{"compound": "hexagonal close-packed Ni", "method": "PBE", "remark": "without LO-TO splitting", "ω_max(Γ) [cm^-1]": 284}
{"compound": "Ga₂AlBAs₄", "space_group": "Pm", "method": "PBEsol", "cell volume per atom [Å³/atom]": 20.3}
{"compound": "ScAlO₃", "space_group": "R3c", "method": "PW91", "hole effective mass mh* harmonically averaged over directions [mₑ]": 1.121, "Voigt–Reuss–Hill shear modulus [GPa]": 101.4, "modulus of elasticity (Hill average) [GPa]": 256.1, "elastic stiffness c11 [GPa]": 366.9, "elastic stiffness c12 [GPa]": 160.6, "experiment": "ScAlO3 (perovskite, Pnma): shear modulus 140 GPa (isotropic aggregate)"}
{"compound": "fluorite-type LuH2", "space_group": "Fm-3m", "system": "-3% biaxial strain in the (001) plane", "method": "WC", "average DOS within approximately ±0.2 eV of the Fermi level [states/eV per atom]": 0.188, "average vF [10⁵ m/s]": 7.294, "energy difference ΔE with respect to the unstrained lattice [meV per atom]": 9.385, "mean in-plane normal stress in the tension-positive convention [GPa]": -5.182}